DFT results

- Ti6O (space group P-31m, No. 162), +3.6% axial strain along [0001] at fixed cross-section: PBEsol+DMFT maximum long-time d-shell magnetic moment in the paramagnetic phase 0.136 μB, highest instantaneous on-site magnetic moment of the d electrons 1.655 μB, quasiparticle mass enhancement 1.269
- MgRh2Si (space group P4/mmm): PBEsol+DMFT maximum long-time d-shell magnetic moment in the paramagnetic phase 0.044 μB, highest instantaneous on-site magnetic moment of the d electrons 1.092 μB, quasiparticle mass enhancement 1.080
- In3CoBa (space group Pm-3m, No. 221), cell parameters taken from BaRuIn3: PBEsol+DMFT maximum long-time d-shell magnetic moment in the paramagnetic phase 0.267 μB, highest instantaneous on-site magnetic moment of the d electrons 1.430 μB, quasiparticle mass enhancement 1.269
- Ag3Ni3O4 (space group R-3m, No. 166): PBEsol+DMFT maximum long-time d-shell magnetic moment in the paramagnetic phase 1.583 μB, highest instantaneous on-site magnetic moment of the d electrons 1.711 μB
- MnAu5 (space group P-62m), +2.25% shear strain between [0001] and [1-100]: PBEsol+DMFT maximum long-time d-shell magnetic moment in the paramagnetic phase 3.946 μB, highest instantaneous on-site magnetic moment of the d electrons 4.022 μB
- RuCaBa2O6 (space group I4/m, No. 87): PBEsol+DMFT (remark: not the ground state) maximum long-time d-shell magnetic moment in the paramagnetic phase 1.376 μB, highest instantaneous on-site magnetic moment of the d electrons 2.071 μB, quasiparticle mass enhancement 2.143
- AlNb (space group Cm, No. 8): PBEsol+DMFT maximum long-time d-shell magnetic moment in the paramagnetic phase 0.117 μB, highest instantaneous on-site magnetic moment of the d electrons 1.753 μB, quasiparticle mass enhancement 1.110
- ilmenite NiTiO3 (space group R-3), +4.5% uniaxial strain along [1-100]: PBEsol+DMFT (remark: not the ground state) maximum long-time d-shell magnetic moment in the paramagnetic phase 1.861 μB, highest instantaneous on-site magnetic moment of the d electrons 1.903 μB
- Ti3S3Se2Te (space group R3, No. 146), under an applied pressure of 0.5 GPa: PBEsol+DMFT maximum long-time d-shell magnetic moment in the paramagnetic phase 0.056 μB, highest instantaneous on-site magnetic moment of the d electrons 1.477 μB, quasiparticle mass enhancement 1.114
- Ti2P (space group P-62m, No. 189): PBEsol+DMFT maximum long-time d-shell magnetic moment in the paramagnetic phase 0.159 μB, highest instantaneous on-site magnetic moment of the d electrons 1.646 μB, quasiparticle mass enhancement 1.176
- SnMn2 (space group I4/mmm, No. 139): PBEsol+DMFT maximum long-time d-shell magnetic moment in the paramagnetic phase 2.358 μB, highest instantaneous on-site magnetic moment of the d electrons 2.884 μB
- NiCo2Y3 (space group P4/mmm, No. 123): PBEsol+DMFT maximum long-time d-shell magnetic moment in the paramagnetic phase 0.518 μB, highest instantaneous on-site magnetic moment of the d electrons 1.504 μB, quasiparticle mass enhancement 1.883